DFT results

LAK on r2SCAN geometries gives an O atom (neighbours Ga at 1.89 Å (which has 3 O), Zn at 1.99 Å (4 O), Zn at 2.04 Å (4 O), In at 2.25 Å (5 O); 2.82 Å from the defect) at an O vacancy holding one H (charge 0; as H on metal; the missing O was bonded to 1 In, 1 Ga and 2 Zn; nearest metals Ga at 2.0 Å, Zn at 2.2 Å, In at 2.3 Å, Zn at 2.4 Å and In at 3.5 Å) in glassy InGaZnO₄ (remark: a learned potential made the glass; it may ionize in a larger cell; this form is never the stable one in HSE06) an integrated s spin density within the atom's PAW sphere of 0.014 electrons and a p-orbital spin population in the atom's PAW sphere of 0.060 electrons.